Simulation summary

At the DFT-r2SCAN level, the (100) surface of ZrRhAs (F-43m) (remark: may be polar) shows a surface energy of 1.9 J/m2.
According to DFT-r2SCAN, S<sub>3</sub>SeY<sub>4</sub> (P6<sub>3</sub>/mmc) has a volume of 22 Å³/atom.
According to r2SCAN+rVV10, Mg3Ga2Se6 (P1) has a density of 4.06 g/cm³, an energy above competing phases of 42 meV/atom and a cohesive energy of 3.60 eV/atom.
According to r2SCAN+rVV10, CdCu<sub>2</sub>S<sub>2</sub>SnTe<sub>2</sub>(100) (C2) (remark: may be polar) has a surface energy of 0.9 J/m2.
At the r2SCAN+rVV10 level, IrTi(221) (Pm-3m) shows a surface energy of 2.0 J/m2.
According to DFT-r2SCAN, C<sub>8</sub>TaZr<sub>7</sub>(100) (Fm-3m) has a surface energy of 1.7 J/m2.
At the RPBE level, the (001) surface of Cr5Si (Cmmm) shows an adsorption energy of H by RPBE of -0.75 eV, an adsorption energy of OH by RPBE of -1.315 eV and an adsorption energy of H less that of OH by RPBE of 0.56 eV.
At the r2SCANh level, Ba<sub>3</sub>O<sub>7</sub>Sr<sub>4</sub> (Immm) shows a volume of 19 Å³/atom.
At the r2SCAN, against HSE06's band edges level, Ni at the Si position (Ni<sub>Si</sub>) in orthorhombic barium metasilicate shows a defect's donor level, below the conduction-band bottom of 5.34 eV, a defect's acceptor level, above the valence-band top of 2.19 eV and a defect's deepest level, from the nearer band edge of 2.43 eV.
According to DFT-r2SCAN, Heusler Co<sub>2</sub>SnZr(210) (Fm-3m) has a work function of 3.9 eV.
According to DFT-r2SCAN, calcium ferrite-type CaAl2O4 (Pnma) has a net moment of 0.0 μB/atom.
According to DFT-r2SCAN, Ba<sub>4</sub>O<sub>6</sub>Pb (R-3c) has a net moment of 0.0 μB/atom.
According to DD-RSH-CAM with spin-orbit coupling, CdGaSbTe (Pmn2<sub>1</sub>) has a calculated band gap of 1.0 eV.
At the DFT-r2SCAN level, GeLa<sub>8</sub>O<sub>26</sub>Si<sub>5</sub>Sr<sub>2</sub> (P1) shows an energy of formation of -3.5 eV/atom.
According to DFT-r2SCAN, PrSnH (Cmcm) has a density of 7.06 g/cm³, an energy above competing phases of -32 meV/atom and a states at Fermi level of 0.22 per eV per atom.
According to r2SCAN+rVV10, K2SnAs2 (Ibam) has a net moment of 0.0 μB/atom.
According to G0W0 with spin-orbit coupling, CdZn4Se4S (I-4) has a calculated band gap of 2.5 eV.
At the DFT-r2SCAN level, NiSrY (Cmcm) shows a shear modulus of 12 GPa and a Young's modulus of 32 GPa.
At the DFT-HSE06 level, CaS<sub>4</sub>Tm<sub>2</sub> (Pnma) (remark: 4f levels left out) shows a calculated least direct gap of 2.44 eV and a calculated band gap with spin-orbit coupling of 2.42 eV.
At the DFT-r2SCAN level, SrTaRh2 (P4/mmm) shows a bulk modulus of 115 GPa.
At the DFT (LDA) level, an interstitial H atom (H<sub>i</sub>) in N<sub>5</sub>Sc<sub>4</sub>Zr (Immm) shows a binding energy of one added H atom of -1.03 eV, a volume that one added H atom takes up of 2.6 Å³ and a change of the cell's net moment with one H atom added of 0.00 μB.
According to DFT-HSE06, Sr6YIn(BO3)6 (R-3) has an energy of formation of -2.9 eV/atom.
According to the study of a defect (r2SCAN, against HSE06's band edges), Ti at the Te position (Ti<sub>Te</sub>) in O<sub>8</sub>SrTe<sub>3</sub> (P4<sub>2</sub>/m) has a defect's formation energy in mid-gap, under the growth that favours it of 1.64 eV.
At the r2SCAN+rVV10 level, Y3AlN (Pm-3m) shows a density of 4.75 g/cm³, an energy above competing phases of -73 meV/atom, a cohesive energy of 5.41 eV/atom and a states at Fermi level of 0.40 per eV per atom.